DFT results

| Crystal | System | Theory | Remark | Energy change on desorption of the etch product [eV] |
|---|---|---|---|---|
| fluorinated monoclinic ZrO2(-111), with 18.0 F per nm² | reaction Zr(acac)2* + 2 F* → Zr vacancy + ZrF2(acac)2(g) at a top Zr atom (originally bonded to 6 F; already out on the surface, 6.4 Å from its lattice site), in a rebuilt form of the surface, 1.33 nm² cell | rev-vdW-DF2//r²SCAN+rVV10 | not checked against measurements; the last uptake includes an O atom's return to its site; the surface has many rebuilt forms, and lower ones may exist; the surface is metastable, as it has a lower form | 3.06 |